Simulation summary

With r2SCAN, we obtain for tetragonal In$_{4}$IrZn (space group I4/mcm) an ε$_{2}$^inter(0.5 eV) of 83, an ε$_{2}$^inter(0.75 eV) of 57, an ε$_{2}$^inter(1 eV) of 36, an ε$_{2}$^inter(1.25 eV) of 26, an ε$_{2}$^inter(1.5 eV) of 18 and an ε$_{2}$^inter(2 eV) of 17.
Calculations on Fr3Fe2Br8 (space group Cm) with r²SCAN+U+rVV10 shifted to the HSE06 gap yield a RI at 589 nm (almost normal to the bc plane) of 1.85, an index of refraction for b-polarized light (589 nm) of 1.85 and an index of refraction at 589 nm for light polarized 10° from the c-axis of 1.87.